First-principles data

At the PBE0-D3(BJ)/SMD//B3LYP-D4 level, the aqueous cleavage of the Si-Br bond of Si(SiH3)3-Br (a cluster model of silicon after a halogen's etch) by HF (1 further explicit water, etchant at 1 mol/L, associative path) (remark: this method missed its lab check; no saddle was found, so a constrained structure stands in for it) shows a Gibbs energy of the Si–Br cleavage transition state (TS2) at 25 °C measured from the reactants at infinite separation of 96.2 kJ/mol. According to LC-ωPBE-D3(BJ)/SMD//B3LYP-D4, the aqueous cleavage of the Si-O bond of SiH-O at a corner of the cage Si4O6, whose other corners bear H (a cluster model of hydrogen silsesquioxane) by HF (3 added explicit waters, c(etchant) = 1 mol/L, along the associative path) (remark: this method missed its lab check; in ωB97M-V/SMD it lies below a neighboring minimum, so is no barrier from that side) has a G_rel of the second TS (Si–O bond rupture with 2 H transfers, 25 °C, isolated reactants = 0) of 16.0 kJ/mol. At the ωB97M-V/C-PCM//B3LYP-D4 level, the aqueous cleavage of the Si-O bond of SiF2-O in the ring SiF2O(SiH2O) (a cluster model of strained SiO2) by acid hydrolysis with H3O⁺ (3 further explicit waters, etchant at 1 mol/L, associative path) (remark: this method missed its lab check; in ωB97M-V/SMD it lies below a neighboring minimum, so is no barrier from that side; probably too high, as the hydronium must stay beside the bond) shows a G_rel of the second TS (Si–O bond rupture with 2 H transfers, 25 °C, isolated reactants = 0) of 8.3 kJ/mol. According to DLPNO-CCSD(T)/CBS//B3LYP-D4 plus ωB97M-V/SMD solvation, the wet-etch step in which acid hydrolysis with H3O⁺(aq) breaks the B-O bond of B(OH)2-OSi(OH)3 (model cluster for borosilicate glass) (3 added explicit waters, c(etchant) = 1 mol/L, along the associative path) (remark: this method missed its lab check; in ωB97M-V/SMD it lies below a neighboring minimum, so is no barrier from that side; probably too high, as the hydronium must stay beside the bond) has a ΔG‡(TS2, H transfer) measured from the separated reactants at 25 °C of 67.4 kJ/mol. At the r²SCAN-D4/SMD//B3LYP-D4 level, the aqueous cleavage of the Ge-Sn bond of Ge(OH)3-SnH3 (a cluster model of GeSn) by HF (3 further explicit waters, etchant at 1 mol/L, associative path) (remark: this method missed its lab check; the vibrations don't confirm a saddle) shows a Gibbs energy of the Ge–Sn cleavage transition state (TS2) at 25 °C measured from the reactants at infinite separation of 117.5 kJ/mol. According to r²SCAN-D4/SMD//B3LYP-D4, the reaction Ge(SiH3)(OH)2-H + F⁻ (Ge-H cleavage, aqueous, SiGe cluster model) (3 added explicit waters, c(etchant) = 1 mol/L, along the associative path) (remark: this method missed its lab check; no saddle was found, so a constrained structure stands in for it; in ωB97M-V/SMD it lies below a neighboring minimum, so is no barrier from that side) has a Gibbs energy of the Ge–H cleavage transition state (TS2) at 25 °C measured from the reactants at infinite separation of 110.6 kJ/mol. At the ωB97M-V/C-PCM//B3LYP-D4 level, HF2⁻-induced Si–Si cleavage of Si(SiH3)2(OH)-SiH3 in water (cluster model for Si) (3 added explicit waters, c(etchant) = 1 mol/L, along the associative path) (remark: this method missed its lab check; no saddle was found, so a constrained structure stands in for it) shows a ΔG_TS2 (Si-Si breaking, T = 25 °C, relative to the free reactants) of 73.1 kJ/mol. According to r²SCAN-D4/SMD//B3LYP-D4, the aqueous cleavage of the Si-O bond of SiF2-O in the ring SiF2O(SiH2O)2 (a cluster model of strained SiO2) by HF with H3O⁺ (associative mechanism, 3 additional explicit waters, preformed etchant complex at 1 mol/L) (remark: this method missed its lab check; in ωB97M-V/SMD it lies below a neighboring minimum, so is no barrier from that side) has a ΔG‡(TS2, H transfer) measured from the separated reactants at 25 °C of 33.1 kJ/mol and a Gibbs free energy of TS3 (Si-O bond cleavage) relative to the separated reactants at 25 °C of 36.4 kJ/mol.